cubic TiCo₂Hg(110) surface [Fm-3m], 6.4 Å thick by LDA -> WF 4.88 eV
tetragonal YOCl(100) surface [P4/nmm], 9.8 Å thick by PBE -> average nearest-neighbour interatomic distance 2.439 Å, slab thickness between the outermost nuclei 7.986 Å, shortest interatomic distance 2.149 Å
HfZr2Ti3N6 [Cm], S substituting for N (next to 1 Hf, 3 Ti and 2 Zr), 16.7% S by r2SCAN -> cell length a 14.31 Å, b 3.176 Å, c-axis length 6.433 Å, mean dopant-site bond length (CN = 6) 2.483 Å, volume change per atom 9.668 %
rhombohedral Ba₂BiTaO₆ [R-3], Si-on-Bi substitution, sublattice concentration 1/4 by PET-OMat-S (machine-learned potential) -> substitutional energy -2.03 eV
rhombohedral YAlO₃(11-20) surface [R-3c], 10.6 Å thick by RPBE -> EA 2.14 eV
trigonal CuI [P3m1], atomically thin sheet, 2 ML by PBE+D3(BJ) -> average nearest-neighbour interatomic distance 2.594 Å, thickness excluding van der Waals radii 10.97 Å, avg. interlayer spacing 7.118 Å
rhombohedral GeSb₂Te₄ [R3m], atomically thin sheet, 1-layer by HSE06 (remark: doubtful) -> valence band maximum below the vacuum level 4.79 eV
C54-TiSi₂(100) surface, 3.6 Å thick by PBEsol -> near-Fermi-level density of states (DOS, window half-width ≈ 0.2 eV) 0.681 states/eV per atom
CoNi2Si6 [C2/m], neutral Co vacancy, 36-atom cell, from the pure elements by r2SCAN -> formation enthalpy 3.41 eV
monoclinic ZrTi₅N₆ [C2/m] by PBEsol -> cell length a 13.19 Å, b 3.020 Å, c-axis length 6.045 Å, D_calc 5.873 g/cm3, average nearest-neighbour interatomic distance 2.085 Å, ∠(a, c) of the conventional cell 103.3 deg
trigonal MgCaZnO₃ [P3m1], neutral missing O atom (next to 3 Mg and 1 Zn), 24-atom supercell, elemental reference states by PBEsol -> formation enthalpy 5.26 eV
rhombohedral ordered Ge₁.₅Si₁.₅N₄ [R3] by PBE0@PBE -> calculated widest gap in the density of states around EF 5.340 eV, calculated energy gap between occupied and unoccupied states 5.340 eV
GdTl3 [Pm-3m] by WC -> net magnetic moment μ 1.76 μ_B/atom
CdZnC4N4S4 [I-4], neutral N vacancy, 28-atom cell, from the pure elements by PBEsol -> formation enthalpy 3.05 eV
Fe2SeTe [P-6m2] by PBE -> near-Fermi-level density of states (DOS, window half-width ≈ 0.2 eV) 1.082 states/eV per atom, DOS spin polarization near EF -42.88 %, highest spin magnetic moment among all atomic sites 2.216 Bohr magnetons
monoclinic As₂Se₃ [P2₁/c], atomically thin sheet, 2 ML by r²SCAN+rVV10 -> valence band maximum below the vacuum level 5.33 eV